Computed values

intermediate (IM) on the aqueous-phase pathway for Y–O bond breaking by HF in the YF$_{2}$(H$_{2}$O)-OY(OH)$_{2}$(H$_{2}$O) cluster model of Y$_{2}$O$_{3}$, 3 further explicit waters, etchant at 1 mol/L, a path on which the metal first binds the new group; at this point: with the bond whole and a new group other than water on the metal by ωB97M-V/SMD//B3LYP-D4 -> Y-O Wiberg bond order (bond to the leaving group) 0.45, intrinsic atomic orbital (IAO) charge on the Y center 1.49 e, charge of the departing O atom in the intrinsic atomic orbital basis -0.84 e